DFT results

Task: estimate the DFT-PBE result for a sheet of SnSe (-2% biaxial strain in its plane).
Answer: ionization energy 4.1 eV